[HSEsol] ZrMo4 (100) in I4/m, 7.2 Å film: work function = 4.43 eV
[GGA-PBEsol] Sc2HfGa, (110) slab, about 9 Å thick (on the ordered crystal's own axes), with Al for the outermost Ga: work function = 3.79 eV
[r²SCAN] Y6MnSn2, (10-10) slab, about 14 Å thick (on the ordered crystal's own axes), with Ge for the outermost Sn: work function = 2.81 eV
[GGA-PBEsol] TiAl6 (100) in C2/m, 14.2 Å film: work function = 3.90 eV